Calculations on C4H9Cl2F3O3PTeSb (space group P21/c) with rVV10 (remark: without LO-TO splitting) yield a highest-frequency Γ mode without LO–TO splitting of 3081 cm^-1.
Calculations on TiV2NbO8 (space group C222) with SOGGA yield a density of states N(E) averaged over approximately E_F ± 0.4 eV of 0.512 states/eV per atom, a spin polarization around the Fermi energy of 87.85 % and a maximum spin magnetic moment on a single atom of 1.315 μB.
With B3PW91, we obtain for Na2InBiI6 (space group R3) (under biaxial strain of -1% in the (0001) plane) a calculated electronic band gap of 2.6 eV.
Calculations on CdMnSe2 (space group Cm) with TASK yield a net magnetic moment μ of 0.0 μ_B/atom.
With r2SCAN+rVV10, we obtain for Li3MgV2Pd18 (space group I4mm) a net magnetic moment μ of 0.1 μ_B/atom.
With DFT (PBEsol), we obtain for La2CdZnBi2O2 (space group P-4m2) a calculated electronic band gap of 0.3 eV.
Calculations on Ta2Sn3Te10 (space group P-3m1) (under biaxial strain of +1% in the (0001) plane) with rev-vdW-DF2 yield a V/N of 30 Å³ per atom.
Calculations on Rb2GeClBr5 (space group I4mm) (under biaxial strain of +0.8% in the (001) plane) with r2SCAN meta-GGA (remark: doubtful) yield a harmonic mean of the directional hole effective masses of 1.200 m₀.
With DFT (PBEsol), we obtain for Fe4CoNi2 (space group Fmm2) (+3% biaxial strain in the (001) plane) a density of states N(E) averaged over approximately E_F ± 0.2 eV of 0.918 states/eV per atom, a spin polarization around the Fermi energy of -35.84 %, a maximum spin magnetic moment on a single atom of 2.679 μB, an elastic strain energy of 19.47 meV atom⁻¹ and an average in-plane normal stress (+ tensile, − compressive) of 9.185 GPa.
With AM05+SOC, we obtain for Pt3Ni4Cu (space group I4/mmm) a net magnetic moment μ of 0.3 μ_B/atom.
Calculations on Hf4BN3 (space group Pm-3m) with HSE06 hybrid DFT (remark: doubtful: it includes the strain energy of another functional's geometry) yield a heat of formation of -1.7 eV atom⁻¹.
Calculations on Mo3NbCN2 (space group Imm2) with r2SCAN meta-GGA yield a V/N of 11 Å³ per atom.
Calculations on Mg2Pt9Ni (space group P4/mmm) with r2SCAN meta-GGA yield a density of states N(E) averaged over approximately E_F ± 0.4 eV of 0.934 states/eV per atom, a modulus of rigidity (Hill average) of 87.22 GPa, a Hill-averaged Young's modulus of 231.5 GPa, a C11 of 303.3 GPa, a C12 of 184.2 GPa and a C13 of 181.9 GPa.
With GFN1-xTB (tight binding), we obtain for Ga4AlBAs6 (space group P3m1) (-2% biaxial strain in the (11-20) plane) an elastic strain energy of 6.860 meV atom⁻¹ and an average in-plane normal stress (+ tensile, − compressive) of -2.563 GPa.
Calculations on Au3Bi (space group I4/mmm) with r2SCAN meta-GGA yield a V/N of 20 Å³ per atom.
With EAM (force field), we obtain for TaMoNiAl9 (space group R3) (remark: doubtful: it relaxed to a cell whose proportions differ from the given one's by over 8%) a C44 of 19.26 GPa, an isotropic Poisson ratio (VRH) of 0.334, a longitudinal sound speed in the polycrystalline material of 4.584 km s⁻¹, a speed of sound (shear waves, polycrystal) of 2.290 km s⁻¹ and a Θ_D (elastic) of 301.3 K.
With r2SCAN meta-GGA, we obtain for ordered Mg0.25Zn0.75Pt (space group I4/mmm) (under biaxial strain of +1.2% in the (100) plane) a density of states N(E) averaged over approximately E_F ± 0.2 eV of 0.222 states/eV per atom, an elastic strain energy of 2.659 meV atom⁻¹ and an average in-plane normal stress (+ tensile, − compressive) of 2.405 GPa.
With HSE06 hybrid DFT, we obtain for La6Cu2ZnAg3 (space group I4mm) a V/N of 27 Å³ per atom.
With r2SCAN+rVV10, we obtain for Ni4AgSe8 (space group F-43m) (+1.6% uniaxial strain along [111]) a V/N of 20 Å³ per atom.
Calculations on IrIn4 (space group Im-3m) with DFT (PBEsol) (remark: doubtful) yield a density of states N(E) averaged over approximately E_F ± 0.2 eV of 0.824 states/eV per atom.
Calculations on Ba3FeSn2O9 (space group P-3m1) (under an applied pressure of 10 GPa) with MS1 (remark: doubtful: the cell isn't fully relaxed) yield a net magnetic moment μ of 0.1 μ_B/atom.
With r2SCAN meta-GGA, we obtain for Ta5W3 (space group P4/mmm) (-1.6% uniaxial strain along [001]) a density of states N(E) averaged over approximately E_F ± 0.2 eV of 0.863 states/eV per atom, an elastic strain energy of 2.651 meV atom⁻¹ and a σ_uniaxial (tensile > 0) of -3.100 GPa.
With PET-OMat-S (machine-learned potential), we obtain for CoAlY (space group Pnma) a bulk modulus K of 91 GPa.
Calculations on PbPt2S3Se3 (space group Cm) with SOGGA (remark: doubtful: it includes the strain energy of another functional's geometry) yield a heat of formation of -0.3 eV atom⁻¹.